DFT results

At the PBE level, the (100) facet of perovskite yttrium scandate (11.5 Å thick) shows a surface energy of 1.18 J/m².
At the PBEsol level, the (110) facet of rocksalt zirconium nitride (13.0 Å thick) (remark: doubtful: it includes the strain energy of another functional's geometry) shows a surface energy of 2.88 J/m².
At the optB88-vdW level, the (110) facet of B2 AlPt in Pm-3m (19.7 Å thick) (remark: doubtful: it includes the strain energy of another functional's geometry) shows a surface energy of 1.09 J/m².
According to MACE-MPA-0 (machine-learned potential), the (101) facet of L10 FeNi (8.1 Å thick) has a surface energy of 2.26 J/m².
According to MACE-MPA-0 (machine-learned potential), the (11-20) surface of TiNbC2 in R-3m (6.2 Å film) has a surface energy of 2.96 J/m².
At the PW91 level, the (111) facet of L12-ordered CuAu$_{3}$ (9.2 Å thick) (remark: doubtful: it includes the strain energy of another functional's geometry) shows a surface energy of 0.70 J/m².
According to MACE-MPA-0 (machine-learned potential), the (010) surface of Pt2GeSi in P21/m (5.5 Å film) has a surface energy of 1.20 J/m².
At the optB88-vdW level, the (100) facet of Mo$_{2}$TiHfSi$_{4}$ in C2/m (18.8 Å thick) (remark: doubtful: it includes the strain energy of another functional's geometry) shows a surface energy of 2.24 J/m².
According to MACE-MPA-0 (machine-learned potential), the (111) surface of L12 Fe3Ga in Pm-3m (4.2 Å film) has a surface energy of 1.59 J/m².
According to PET-MAD-S 1.6 (machine-learned potential), the (100) surface of Zn5Se3Te2 in Imm2 (8.2 Å film) has a surface energy of 0.38 J/m².
At the SevenNet-l3i5 (machine-learned potential) level, the (010) facet of WP$_{2}$ (tungsten diphosphide) in Cmc2$_{1}$ (16.6 Å thick) shows a surface energy of 0.79 J/m².
According to PET-OMat-S (machine-learned potential), the (11-20) facet of Ga$_{2}$PSb in R-3m (5.6 Å thick) has a surface energy of 0.46 J/m².